melt-quenched amorphous InGaZnO4 (quench rate 3 K/ps), O atom (neighbours Ga at 1.94 Å (which has 5 O), Ga at 1.99 Å (5 O), In at 2.24 Å (5 O), In at 2.30 Å (6 O); 1.74 Å from the defect) at an O vacancy (charge +2; the missing O was bonded to 3 Ga; nearest metals Ga at 1.7 Å, Ga at 2.1 Å, Ga at 2.7 Å, Ga at 2.7 Å and In at 3.3 Å) by DFT (r2SCAN) (remark: such values missed their lab check; a learned potential made the glass; includes a lasting rearrangement of the glass) -> ¹⁷O quadrupolar coupling constant C_Q 3.14 MHz, EFG tensor asymmetry 0.56